Calculated properties

r2SCAN+D3(BJ) run on HfSnS₂Te₂ [P2/m], nanosheet, 2 layers finished: cleavage energy Ecl = 0.31 J/m²
rVV10 run on Hf₃S₂Se₃Te [Cm], nanosheet, 1 layer finished: cleavage energy Ecl = 0.35 J/m²
rVV10 run on ScSiSe3 [R-3], sheet, 1 layer finished: cleavage energy Ecl = 0.35 J/m²
rVV10 run on HfSnS₄ [Pmc2₁], nanosheet, 3 layers finished: cleavage energy Ecl = 0.37 J/m²
r2SCAN+D3(BJ) run on ScTeSe₄ [C2/m], nanosheet, 2 layers finished: cleavage energy Ecl = 0.37 J/m²
rVV10 run on PtPdTe₃Se [P3m1], nanosheet, 1 layer finished: cleavage energy Ecl = 0.85 J/m²
r2SCAN+D4 run on CaPS₃ [R3̄], nanosheet, 2 layers finished: cleavage energy Ecl = 0.20 J/m²
rVV10 run on NiSe [P3̄m1], nanosheet, 4 layers finished: cleavage energy Ecl = 0.48 J/m²
r2SCAN+D3(BJ) run on NbWS3Se [P21/m], sheet, 2 layers finished: cleavage energy Ecl = 0.48 J/m²
LDA run on PtS₂ [R3̄m], nanosheet, 1 layer finished: cleavage energy Ecl = 0.39 J/m²
rVV10 run on TaNi2Te3 [P21/m], sheet, 2 layers finished: cleavage energy Ecl = 0.48 J/m²
PET-OMAD-S+D3(BJ) (machine-learned potential) run on Ta₂W₂O₁₁ [R3̄m], nanosheet, 1 layer finished: cleavage energy Ecl = 0.57 J/m²
r2SCAN+D3(BJ) run on NbSe₂Br₂ [C2/m], nanosheet, 2 layers finished: cleavage energy Ecl = 0.28 J/m²
rVV10 run on Hf₂VSnS₈ [P2/m], nanosheet, 2 layers finished: cleavage energy Ecl = 0.39 J/m²
r2SCAN+D3(BJ) run on InGa₂Te₂Se [Cm], nanosheet, 1 layer finished: cleavage energy Ecl = 0.25 J/m²
rev-vdW-DF2 run on CdAlCl₄ [P1̄], nanosheet, 2 layers finished: cleavage energy Ecl = 0.18 J/m²